Computed values

| formula | space group | case | method | average nearest-neighbor distance [Å] | geometric slab thickness excluding atomic radii [Å] | minimum interatomic distance [Å] |
|---|---|---|---|---|---|---|
| AgCuS (silver copper sulfide) | Pnma | (010) face, thickness t = 7.9 Å | r2SCAN | 2.268 | 6.794 | 2.140 |